Calculated properties

When Mg on Zn's site next to a vacancy of Zn in wurtzite ZnO (space group P63mc) (charge -1, spin 1/2, about Cs symmetry, nucleus: Zn with 4 O at 1.92 to 2.01 Å, 2.01 Å from the atom with the most spin) is calculated with hybrid DFT (HSE06), the C_Q(⁶⁷Zn) is 16.8 MHz, the η_EFG is 0.24, the site spin magnetisation (Voronoi-cell integration) is 0.007 electrons, the local s-channel spin population (PAW-sphere projection) is -0.004 electrons, the spin-up minus spin-down p occupation in the atom's PAW sphere is -0.007 electrons and the N_d↑ − N_d↓ in the atom's PAW sphere is 0.019 electrons.

We ran hybrid DFT (HSE06) on a Zn_In center in GaInO4Zn (space group P2/m) (Ga and Zn ordered in rows, charge +1, spin 1, on the In site with 6 O at a mean 2.19 Å, about Cs symmetry, nucleus: Zn with 6 O at 2.05 to 2.24 Å, part of the defect, 2.09 Å from the atom with the most spin) and found that its C_Q(⁶⁷Zn) is 12.8 MHz, its η_EFG is 0.79, its site spin magnetisation (Voronoi-cell integration) is 0.028 electrons, its local s-channel spin population (PAW-sphere projection) is -0.023 electrons, its spin-up minus spin-down p occupation in the atom's PAW sphere is -0.012 electrons and its N_d↑ − N_d↓ in the atom's PAW sphere is 0.064 electrons.